cubic lead sulfide (111)/rhombohedral yttrium oxyfluoride (0001) heterointerface by r2SCAN+rVV10 with HSE06 band edges (remark: this method missed its lab check) → CBO (PbS − YOF) -2.84 eV